Simulation summary

amorphous InGaZnO4 (cooled at 270 K/ps), In atom (neighbours O at 2.05, 2.07, 2.17, 2.24 and 2.26 Å; nearest metal Ga at 3.11 Å; 2.27 Å from the defect) at an O vacancy (charge +2; the missing O was bonded to 3 In; nearest metals In at 2.3 Å, In at 2.5 Å, In at 2.7 Å, In at 3.2 Å and Ga at 3.5 Å) | r2SCAN (remark: such values missed their lab check, which had only other elements; a learned potential made the glass) | ¹¹⁵In NMR quadrupolar coupling parameter C_Q 321 MHz | asymmetry ηQ of the quadrupole coupling tensor 0.28